[HSE] regular O atom near the a-HfO2/a-In3GaZn2O8 interface, 2.0 Å into the amorphous HfO2 from interface 1, total charge +1, reaction: O-H → H on another O, sought towards the channel's middle (remark: one path at one site in one model; a higher saddle may be missing; more than one step, with one saddle converged; not checked against measurements): forward barrier = 1.17 eV
[r²SCAN] interfacial F in the Rh(111)/Ta-TaN(0001) coincidence interface (Ta-terminated TaN, WC structure type), 1.00 nm² of interface per solute atom, surface cell ratio 16:13, relative rotation 13.9°, residual TaN strain 1.5% / 1.5% (remark: this method missed its lab check; an idealized interface, with no sites tried inside the TaN; the host has moments that may be an artifact; the conductor would break within itself first): Rice-Wang change in the work of separation per solute atom (negative if embrittling) (solute on the TaN fracture surface) = -3.20 eV, change in the work of separation per area (solute on the TaN fracture surface) = -0.51 J/m²
[r²SCAN+rVV10] AlN(10-10), with one NH2 on each top Al and one H on each top N, after replacing 2.2 NH2 per nm² by Cl, 0.93 nm² cell (remark: from a provisional projection): mean ICOHP of the intact back bonds to N before the modification (surface Al bonded to 1 Cl of the added atoms) = -5.41 eV, mean ICOHP of the intact back bonds to N after the modification (surface Al bonded to 1 Cl of the added atoms) = -5.56 eV
[r²SCAN] amorphous indium gallium zinc oxide with an atomic ratio of In:Ga:Zn = 5:1:3, In atom (bonded to 6 O; 3.85 Å from the defect) at interstitial H (charge -1; as H on metal; nearest metals In at 1.9 Å, In at 1.9 Å, In at 2.5 Å, In at 2.8 Å and Zn at 3.3 Å) (remark: such values missed their lab check, which had only other elements; a learned potential made the glass; usually not the lowest form at this charge): quadrupole coupling C_Q of ¹¹⁵In = -164 MHz, field-gradient asymmetry η = 0.84